Simulation summary

- cubic Ba$_{2}$BiTaO$_{6}$ (Fm-3m), +0.75% uniaxial strain along [001]: PET-MAD-S 1.6+D3(BJ) (machine-learned potential) atomic volume 15.8 Å³/atom